Sr₃Pu₂HfAs₆ (space group #12)
functional: r²SCAN+rVV10
field gradient Vzz (Hf): -0.83 ×10²¹ V/m²
field gradient's asymmetry (Hf): 0.46
quadrupole coupling size (Hf): 67.8 MHz
highest NQR line (Hf): 14.2 MHz